Computed values

Formula	Space group	Theory	Average DOS within approximately ±0.4 eV of the Fermi level [states/eV per atom]
orthorhombic ZrP₂	Pnma, No. 62	GGA-PBE	0.174